First-principles data

1. α-beryllium dihydride [Ibam]: revPBE K_0 19 GPa